DFT results

[RPBE] a 6-atom Sn cluster on Ru(0001), unreacted with the surface (remark: the same calculation in r2SCAN+rVV10 missed its lab check): energy of the heaped or upright form less the flat-lying form = 1.27 eV
[r2SCAN+rVV10] 6-atom Cu cluster on α-cristobalite SiO2(101) at 4.9 Cl nm⁻², prior to any reaction with the substrate (remark: this method missed its lab check; the flat form isn't level): energy of the heaped or upright form less the flat-lying form = -0.72 eV
[HSE06+D3(BJ)//r2SCAN+rVV10] a 2-atom Pd cluster on Si(111), with one CH3 on each top Si atom, unreacted with the surface (remark: the same calculation in r2SCAN+rVV10 missed its lab check; an atom lies within the surface; a lower flat form between the capping groups may have been missed; a much lower form may have been missed; rests on an intact structure that is metastable against reacting with the surface; a lower structure may have been missed; the heaped form may be barely stable, or a saddle): energy of the heaped or upright form less the flat-lying form = -0.90 eV
[PBEsol] a 4-atom Mo cluster on TiN(111), with a full layer of NH in the places of the next N, unreacted with the surface (remark: the same calculation in r2SCAN+rVV10 missed its lab check; rests on an intact structure that is metastable against reacting with the surface; an idealized termination; the flat form isn't level): energy of the heaped or upright form less the flat-lying form = -3.64 eV